First-principles data

CoNiRu₂(11-20) surface in R-3m, rhombohedral, 7.8 Å thick
functional: DFT (PBEsol)
work function φ: 4.58 eV

Mo₃Rh₅ in Amm2, orthorhombic, neutral Rh monovacancy (site 1 of 3), molybdenum-rich, 32 atoms/cell
functional: r2SCAN meta-GGA
formation energy: 2.33 eV

Mg₂Ni₃P(10-10) surface in P6₃/mmc, hexagonal, 12.7 Å thick
functional: r2SCAN meta-GGA
density of states within about 0.2 eV of the Fermi energy: 0.580 states/eV per atom

AlAs₂In₃Sb₂ in Fmm2, orthorhombic, neutral In monovacancy (site 2 of 2), pure-element reservoirs, 32-atom supercell
functional: DFT (PBEsol)
formation energy: 2.44 eV

RuSc₂Sn(110) surface in P4/mmm, tetragonal, 6.8 Å thick
functional: HSE03
computed band gap: 0.00 eV

AlGeO3 in P-31m, (10-10) surface, 4.2 Å film
functional: MS-PBEl
remark: doubtful: it includes the strain energy of another functional's geometry
E_surf: 1.27 J/m2

Zr4NiZn3 in P4/mmm, (110) surface, 4.6 Å film
functional: DFT (PBEsol)
density of states within about 0.2 eV of the Fermi energy: 1.075 states/eV per atom

Al₄Ca₂CuPd in Amm2, orthorhombic
functional: r2SCAN meta-GGA
lattice constant a: 7.179 Å
unit-cell edge length b: 4.159 Å
c-axis lattice parameter: 10.47 Å